Computed values

Q: What does r²SCAN+rVV10 on rev-vdW-DF2 geometries give for an ordered monolayer of the alkyne C8H6 (R-C≡CH → RCC* + ½ H2, R = phenyl) on pristine Al(111) (4.15 × 10¹⁴ molecules/cm², 2 per cell) (remark: not checked against measurements)?
A: The work function Φ of the uncoated substrate is 4.15 eV.

Q: What does optB88-vdW on rev-vdW-DF2 geometries give for an ordered monolayer of the alkyne C6H10 (R-C≡CH → RCC* + ½ H2, R = butyl) on bare Pt(111) (3.75 molecules per nm², 1 per cell) (remark: not checked against measurements; noisy by about 0.05 eV)?
A: The work function Φ of the uncoated substrate is 6.00 eV.

Task: estimate the rev-vdW-DF2 result for an ordered monolayer of the carboxylic acid C7HF5O2 (R-COOH → RCOO* + ½ H2, R = pentafluorophenyl) on pristine Ir(111) (3.93 × 10¹⁴ molecules/cm², 2 per cell) (remark: not checked against measurements).
Answer: work function Φ of the uncoated substrate 5.79 eV